{"compound": "Sr2PI", "space_group": "P-3m1, #164", "system": "cell parameters taken from Ba2PI", "method": "DFT-r2SCAN", "mean distance to the nearest neighbour [Å]": 3.295, "mean distance from the Sr site to its 3 nearest neighbours [Å]": 3.112}
{"compound": "Sc6NiRu2Ir3", "space_group": "C2/m, #12", "system": "+3% axial strain along [010] at fixed cross-section", "method": "DFT-r2SCAN", "mean distance to the nearest neighbour [Å]": 2.788, "shortest distance from Ir to its first shell of neighbours [Å]": 2.787, "longest distance from Ir to its first shell of neighbours [Å]": 2.799}